First-principles data

Formula & Symmetry & Functional & Result \\
\hline
KOsP & P4/nmm & r2SCAN+rVV10 & occupation n_3p per K atom 6.0; mean energy of the filled potassium 3p states measured from the Fermi level -15.36 eV; occupation n_5d per Os atom 7.2; mean energy of the filled osmium 5d states measured from the Fermi level -2.97 eV; occupation n_3p per P atom 3.6; mean energy of the filled phosphorus 3p states measured from the Fermi level -4.49 eV \\
Ru₂TaIn & P4/mmm & DFT-r2SCAN & occupation n_4d per Ru atom 7.4; mean energy of the filled ruthenium 4d states measured from the Fermi level -2.85 eV; occupation n_5d per Ta atom 3.7; mean energy of the filled tantalum 5d states measured from the Fermi level -3.54 eV; occupation n_5s per In atom 0.9; mean energy of the filled indium 5s states measured from the Fermi level -7.44 eV \\
Zr₅P₂Se₄ & R3̄m & r2SCAN+rVV10 & occupation n_4d per Zr atom 3.1; mean energy of the filled zirconium 4d states measured from the Fermi level -3.17 eV; occupation n_3p per P atom 3.7; mean energy of the filled phosphorus 3p states measured from the Fermi level -4.22 eV; occupation n_4p per Se atom 4.5; mean energy of the filled selenium 4p states measured from the Fermi level -3.91 eV \\
K₂TiF₅ & Pnma & r2SCAN+U & occupation n_3p per K atom 6.0; DOS-weighted average of E − E_VBM over occupied K 3p states -13.86 eV; occupation n_3d per Ti atom 2.0; DOS-weighted average of E − E_VBM over occupied Ti 3d states -3.68 eV; occupation n_2p per F atom 5.7; DOS-weighted average of E − E_VBM over occupied F 2p states -5.58 eV \\
Hf₂AuC & R3̄m & DFT-r2SCAN & occupation n_5d per Hf atom 2.9; mean energy of the filled hafnium 5d states measured from the Fermi level -2.88 eV; occupation n_5d per Au atom 9.6; mean energy of the filled gold 5d states measured from the Fermi level -4.71 eV; occupation n_2p per C atom 3.4; mean energy of the filled carbon 2p states measured from the Fermi level -3.43 eV \\
Y₃Ni₂IrIn₃ & P6̄2m & DFT-r2SCAN & occupation n_4d per Y atom 2.1; mean energy of the filled yttrium 4d states measured from the Fermi level -2.14 eV; occupation n_3d per Ni atom 8.9; mean energy of the filled nickel 3d states measured from the Fermi level -1.61 eV; occupation n_5d per Ir atom 8.1; mean energy of the filled iridium 5d states measured from the Fermi level -2.35 eV \\
Sc₄O₄S₃ & Amm2 & DFT-r2SCAN & occupation n_3d per Sc atom 1.3; DOS-weighted average of E − E_VBM over occupied Sc 3d states -4.10 eV; occupation n_2p per O atom 4.9; DOS-weighted average of E − E_VBM over occupied O 2p states -4.10 eV; occupation n_3p per S atom 4.5; DOS-weighted average of E − E_VBM over occupied S 3p states -3.02 eV \\
InAsO₃ & R3m & DFT-r2SCAN & occupation n_4p per As atom 1.7; DOS-weighted average of E − E_VBM over occupied As 4p states -2.86 eV; occupation n_2p per O atom 4.9; DOS-weighted average of E − E_VBM over occupied O 2p states -2.28 eV \\
TiFeIn₅ & P4/mmm & DFT-r2SCAN & occupation n_5p per In atom 2.1; mean energy of the filled indium 5p states measured from the Fermi level -3.87 eV \\
C11H15ClN4 & P21 & r2SCAN+rVV10 & occupation n_3p per Cl atom 5.8; DOS-weighted average of E − E_VBM over occupied Cl 3p states -0.13 eV \\
ordered CrTeI₀.₅Cl₀.₅ & Pmm2 & r2SCAN+rVV10 & occupation n_5p per I atom 5.3; mean energy of the filled iodine 5p states measured from the Fermi level -2.60 eV; occupation n_3p per Cl atom 5.5; mean energy of the filled chlorine 3p states measured from the Fermi level -3.84 eV \\
Pb₄Bi₂Te₇ & R3̄m & r2SCAN+rVV10 & occupation n_6s per Pb atom 1.9; DOS-weighted average of E − E_VBM over occupied Pb 6s states -7.67 eV; occupation n_6p per Pb atom 1.8; occupation n_6s per Bi atom 2.0; DOS-weighted average of E − E_VBM over occupied Bi 6s states -10.88 eV; occupation n_6p per Bi atom 2.6 \\
V₂Fe₃Ru₃ & R3m & DFT-r2SCAN & occupation n_3d per V atom 3.8; mean energy of the filled vanadium 3d states measured from the Fermi level -2.52 eV; occupation n_3d per Fe atom 6.6; mean energy of the filled iron 3d states measured from the Fermi level -3.13 eV; occupation n_4d per Ru atom 7.4; mean energy of the filled ruthenium 4d states measured from the Fermi level -3.04 eV \\
ZnInGa & F4̄3m & DFT-r2SCAN & occupation n_4s per Ga atom 1.4; mean energy of the filled gallium 4s states measured from the Fermi level -5.80 eV; occupation n_4p per Ga atom 2.3; mean energy of the filled gallium 4p states measured from the Fermi level -3.40 eV \\
ordered TiMnIrGa₀.₅Al₀.₅ & C222 & DFT-r2SCAN & occupation n_4s per Ga atom 1.2; DOS-weighted average of E − E_VBM over occupied Ga 4s states -7.83 eV; occupation n_4p per Ga atom 2.8; DOS-weighted average of E − E_VBM over occupied Ga 4p states -3.80 eV; occupation n_3p per Al atom 2.7; DOS-weighted average of E − E_VBM over occupied Al 3p states -3.73 eV \\
LiHC₂O₂ & P1̄ & DFT-r2SCAN & occupation n_1s per H atom 0.7; DOS-weighted average of E − E_VBM over occupied H 1s states -4.99 eV; occupation n_2p per C atom 2.4; DOS-weighted average of E − E_VBM over occupied C 2p states -4.57 eV; occupation n_2p per O atom 4.8; DOS-weighted average of E − E_VBM over occupied O 2p states -2.49 eV \\